DFT-PBEsol run on LiAgO₂ [C2/m], at p = 10 GPa finished: unit-cell parameter a = 5.472 angstrom, cell parameter along the b axis = 2.889 angstrom, c = 5.497 angstrom, density = 6.320 g/cm3, mean NN distance = 1.980 angstrom
DFT-PBEsol run on HfZrO₄ [P-4m2] finished: unit-cell parameter a = 3.567 angstrom, c = 5.160 angstrom, density = 8.442 g/cm3, mean NN distance = 2.062 angstrom, minimum first-shell distance around O = 2.057 angstrom, largest O–ligand distance in the first coordination shell = 2.066 angstrom